We ran r²SCAN on r²SCAN+rVV10 geometries on a Sb atom (in C6H18SbSi2Sn; bonded to 2 Si and Sn) of the adsorbed product of the step O-SnCl* + Sb(SiMe3)3 → O-Sn(Sb(SiMe3)2)* + SiMe3Cl (earlier: SnCl2 binds at O-H and loses Cl as HCl) on α-cristobalite SiO2(101) with 4.9 single silanols per nm² (coverage 0.61 per nm²) (remark: the product may have lower forms) and found that its Bader charge on Sb in the ground state is -0.42 e, its Bader charge on Sb in the core-hole state, including the charge of the hole is -0.65 e and its increase in the adsorbate's Bader electron population with the core hole (an overestimate of the charge transfer) is 0.14.